Computed values

## B20 CoSi [P2₁3, cubic], Ge_Si, substitution level 1/16
DFT (PBEsol) results
lattice constant a: 4.398 Å
⟨dNN⟩ (dopant site, 13-fold coordination): 2.550 Å
change in cell volume per atom: 0.801 %